RbHf2(PO4)3 (R-3c): calculated and measured properties

Density: calculated: r²SCAN 4.57 g/cm³ | lab: 4.62 g/cm³ (single crystal, X-ray density, X-ray diffraction); 4.59 g/cm³ (single crystal, directly measured density)